DFT results

compound, space group, case, theory, remark, specific surface energy [J/m^2]
trigonal ordered HgS₀.₅Se₀.₅, "P3m1, trigonal", "(112̄0) surface, 6.4 Å film", RPBE, doubtful: it includes the strain energy of another functional's geometry, 0.08